First-principles data

compound	space group	method	bulk modulus [GPa]
HgAu7Pd4La	Imm2	r2SCAN meta-GGA	128
IrBa6Sb	R3	r2SCAN meta-GGA	9
SiS2	P4/nmm	r2SCAN meta-GGA	10
BiCoTi	F-43m	r2SCAN meta-GGA	136
InZn2NS2	Cmc21	r2SCAN+rVV10	96
Ga3Zn3Nb2	Fmmm	r2SCAN meta-GGA	139
ZnPr2Ge4	Pnma	DFT (PBEsol)	79
RuIr3O8	Immm	r2SCAN meta-GGA	289